First-principles data

formula & case & theory & remark & Ga 1s binding energy shift in the initial-state approximation, relative to the Ga mean in the pristine film [eV] & Ga 1s BE shift (initial state only, same atom, defective minus pristine) [eV] \\
\hline
amorphous form of InGaZnO4 & Ga atom (bonded to 5 O; 3.17 Å from the defect) at an O vacancy (charge +2; the missing O was bonded to 2 In, 1 Ga and 1 Zn; nearest metals In at 2.3 Å, In at 2.3 Å, Zn at 2.5 Å, Ga at 2.9 Å and Ga at 3.2 Å) & r²SCAN & not checked against measurements; a learned potential made the glass; without the cell's charged background, about 0.2 eV higher per unit of positive charge; with the core hole its sign may differ & 0.45 & 0.12 \\